Simulation summary

r2SCAN+rVV10 run on CdZnTe2 (I-42d), (101) surface, ending in half a plane of Te over Zn finished: filled surface states above valence top = 0.56 eV, tensile surface stress averaged over directions = 0.2 N/m
r2SCAN+U run on As2 Ba1 O8 V1 (110) (P2₁/c), top layer Ba, then O finished: filled surface states above valence top = 0.17 eV, empty surface states below conduction bottom = 0.25 eV, tensile surface stress averaged over directions = 0.1 N/m
r2SCAN+rVV10 run on In2 S1 Te2 (110) (Imm2), top layer Te, then In finished: filled surface states above valence top = 0.14 eV, tensile surface stress averaged over directions = 0.1 N/m
DFT (r2SCAN) run on La2 O2 Se1 (10-10) (P-3m1), top layer half a plane of Se, then LaO finished: filled surface states above valence top = 0.27 eV, tensile surface stress averaged over directions = -0.2 N/m
DFT (r2SCAN) run on Cd1 Hg1 O2 (10-14) (R-3m), top layer O, then HgCd finished: filled surface states above valence top = 0.54 eV, tensile surface stress averaged over directions = 0.0 N/m
DFT (r2SCAN) run on Ca2 Lu1 O6 Ru1 (10-1) (P2₁/c), top layer O, then O, O and Ca finished: filled surface states above valence top = 0.10 eV, tensile surface stress averaged over directions = 1.9 N/m
r2SCAN+rVV10 run on BaLaCuSe3 (Pnma), (001) surface, ending in Ba over Se finished: filled surface states above valence top = 0.19 eV, tensile surface stress averaged over directions = -0.6 N/m
DFT (r2SCAN) run on O9 P2 Ti2 (100) (P-1), top layer O, then O finished: filled surface states above valence top = 1.09 eV, empty surface states below conduction bottom = 0.11 eV, tensile surface stress averaged over directions = 0.4 N/m